| formula | symmetry | method | result |
|---|---|---|---|
| C10H10O6 | P-1 | r2SCAN+rVV10 | average C Bader charge 0.53 e; average H Bader charge 0.20 e; average O Bader charge -1.22 e |
| Cs2BeHfTe4 | Fddd | r2SCAN+rVV10 | average Cs Bader charge 0.80 e; average Be Bader charge 1.52 e; average Hf Bader charge 1.71 e; average Te Bader charge -1.21 e |
| Re2HgSrO8 | C2/m | r2SCAN+rVV10 | average Sr Bader charge 1.72 e; average Hg Bader charge 0.10 e; average Re Bader charge 2.95 e; average O Bader charge -0.97 e |
| TiURa2O6 | I4/mmm | r2SCAN+U | average Ra Bader charge 1.61 e; average U Bader charge 2.72 e; average Ti Bader charge 2.07 e; average O Bader charge -1.34 e |
| Be3Pt4Ta | P4/mmm | r²SCAN | average Ta Bader charge 1.19 e; average Pt Bader charge -1.52 e; average Be Bader charge 1.63 e |
| Ti4C2SbTe | P-6m2 | r²SCAN | average Ti Bader charge 1.52 e; average C Bader charge -2.10 e; average Sb Bader charge -0.93 e; average Te Bader charge -0.96 e |
| Na2Y3(TeO3)4Cl3 | C2/c | r²SCAN | average Na Bader charge 0.89 e; average Y Bader charge 2.32 e; average Te Bader charge 2.33 e; average Cl Bader charge -0.77 e; average O Bader charge -1.31 e |
| TlSr2YCu2O7 | P4/mmm | r2SCAN+U | average Tl Bader charge 1.37 e; average Sr Bader charge 1.61 e; average Y Bader charge 2.23 e; average Cu Bader charge 1.11 e; average O Bader charge -1.29 e |
| C4H17MnN3O10S | P-1 | r2SCAN+U+rVV10 | average N Bader charge -1.32 e; average H Bader charge 0.53 e; average Mn Bader charge 1.61 e; average C Bader charge 0.70 e; average O Bader charge -1.34 e; average S Bader charge 4.07 e |
| FeTaB4 | P6/mmm | r²SCAN | average Ta Bader charge 1.58 e; average Fe Bader charge 0.88 e; average B Bader charge -0.62 e |
| C22H14F2 | P-1 | r2SCAN+rVV10 | average C Bader charge 0.02 e; average H Bader charge 0.07 e; average F Bader charge -0.70 e |
| SnSc2P | R-3m | r²SCAN | average Sc Bader charge 1.57 e; average Sn Bader charge -1.24 e; average P Bader charge -1.91 e |
| AmFr2O3 | Cmc21 | r²SCAN | average Fr Bader charge 0.83 e; average Am Bader charge 2.16 e; average O Bader charge -1.27 e |
| ZnCdHg2S4 | I-42m | r²SCAN | average Hg Bader charge 0.59 e; average Cd Bader charge 0.95 e; average Zn Bader charge 0.97 e; average S Bader charge -0.77 e |
| CaAs2O6 | C2/c | r²SCAN | average Ca Bader charge 1.70 e; average As Bader charge 2.83 e; average O Bader charge -1.23 e |
| Ir7V3 | C2/m | r²SCAN | average V Bader charge 1.35 e; average Ir Bader charge -0.58 e |